orthorhombic ordered Mg0.5Zn0.5O (Pmc2_1, No. 26), P_O center, ordered alloy, substitution at a 2a site surrounded by 2 magnesium and 2 zinc atoms, on average 1.98 Å away by HSE06 (remark: not checked against measurements) => emission width at 300 K (hole capture at charge -1) 0.55 eV
Si3Ge:Te (P-4m2, [Te] = 1.9×10²⁰ cm⁻³, 0.521% of Si sites), ordered alloy, periodic neutral dopants, 2Si+2Ge neighbor site, undoped r2SCAN lattice parameters, site sym. mm2, w/o SOC by r2SCAN (remark: the same calculation in HSE06 missed its lab check; another form is close in energy, and other methods may prefer it) => optical effective mass along c (undoped host with as many electrons in rigid bands) 0.362 m_e, optical effective mass perpendicular to c (undoped host with as many electrons in rigid bands) 0.479 m_e
a-Ga-Zn-O (cation ratio Ga:Zn = 2:1), Ga atom (bonded to 4 O; 2.81 Å from the defect) at an O vacancy holding two H (charge 0; as two H on metals; the missing O was bonded to 2 Ga and 1 Zn; nearest metals Ga at 1.7 Å, Zn at 1.8 Å, Ga at 2.1 Å, Ga at 3.0 Å and Ga at 3.3 Å) by r2SCAN (remark: such values missed their lab check; a learned potential made the glass; the sign means little, as η is near 1) => quadrupole coupling C_Q of ⁷¹Ga 15.1 MHz, field-gradient asymmetry η 0.90
pristine Au(111), ordered monolayer of the phosphonic acid C2H7O3P (R-PO(OH)2 → RPO3H* + ½ H2, R = ethyl) by r2SCAN+rVV10 on rev-vdW-DF2 geometries (remark: not checked against measurements; without the herringbone reconstruction; a small difference, which magnifies errors) => reaction energy per added molecule (on going from 3.43 to 3.92 per nm², negative if favourable) -0.8 eV, reaction energy per added molecule (on going from 3.92 to 4.58 per nm², negative if favourable) -0.8 eV
crystalline AlAs (F-43m) containing 6.25 Mg_Al impurities per hundred Al sites (1.4×10²¹ cm⁻³), neutral dopants in a periodic supercell, undoped r2SCAN lattice parameters, without SOC by TASK on r2SCAN geometries (remark: not checked against measurements) => shift of the valence band edge on doping (aligned at the host's cores) 0.111 eV, spectral weight kept by the valence band edge 93 %, share of the valence band edge on Mg 0.9 %, shift of the conduction band edge on doping (aligned at the host's cores) 0.094 eV, spectral weight kept by the conduction band edge 98 %, share of the conduction band edge on Mg 0.9 %
bare W(100), one impact of a neutral 25 eV He atom, incident along the normal, on a line that passes 0.93 Å from W at the top and 1.44 Å from W 1.5 Å below the top, slab at 0 K by PBEsol on r2SCAN geometries (remark: not checked against measurements; one trajectory, not a mean) => lasting energy change (of the relaxed slab holding the He and whatever left it, at rest, over the untouched slab and the free projectile) 5.88 eV
monoclinic ordered Sc0.125Al0.875N (Cm, No. 8), P_i center, ordered phase of the alloy, optimal growth conditions for incorporation, P chemical potential -0.12 eV relative to its elemental reference by r2SCAN with HSE06 band edges (remark: a lower state may be missing; the host itself is unstable; the chemical potentials are unsure; not checked against measurements) => formation energy with Fermi level at valence band top (charge +1) 3.56 eV, formation energy with Fermi level in mid gap 5.91 eV
wurtzite GaN, B_Ga center, charge +1, C3v symmetry, atom: the defect's B, with 3 N as neighbours by r2SCAN => on-site force constant (stiffest axis, with all other atoms held) 25.7 eV/Å², on-site force constant (middle axis, with all other atoms held) 24.9 eV/Å², on-site force constant (softest axis, with all other atoms held) 14.4 eV/Å²
P in place of one Si atom 5.0 Å below the Si/Ti-terminated TiSi(210) surface, axes b < c < a by r2SCAN+rVV10 on rescaled rev-vdW-DF2 geometries (remark: the same calculation in rev-vdW-DF2 missed its lab check on pure metals) => substitution energy (P taken from gaseous PH3 minus 3/2 H2, Si returned to solid Si) -0.70 eV
amorphous Si3N4 surface carrying 4.3 × 10¹⁴ NH2/cm² and 4.3 × 10¹⁴ NH/cm², band of the bend of NH bonded to Hf and two Si (the higher in wavenumber of 2 such; one mode per cell) at the reacting site after the step N-H* + Hf(NMe2)4 → N-Hf(NMe2)3* + HNMe2, computational cell 1.2 nm² in area by rev-vdW-DF2 (remark: not checked against measurements; one small patch, and a learned potential made the glass; the product may have lower forms) => infrared intensity (per cell, field normal to the surface) 0.0 km/mol
water-solvated [Fe(C6H6NO6)(H2O)2] complex, distorted octahedral, sextet, ligand bound by 1 amine N and 3 carboxyl O; ligand, in any protonation state: nitrilotriacetate by ωB97M-V/SMD//B3LYP-D4 with no outer waters => HOMO energy -9.860 eV, LUMO energy (may be a diffuse state) -1.233 eV, continuum solvation energy -238.7 kJ/mol, dipole moment 13.49 D
the reaction AlI3* → AlI2* + I* on Al-terminated θ-CuAl2(001) precovered with 1.1 iPr-amd per nm², 1.83 nm² cell, iPr-amd: N,N'-diisopropylacetamidinate by rev-vdW-DF2 (remark: this method missed its lab check on clean surfaces' barriers; the surface itself rearranges; the layer rearranges into a higher form than its reference, and a lower one may exist) => activation barrier from the adsorbed reactant 0.24 eV, energy of the transition state relative to the gas-phase reactant -2.17 eV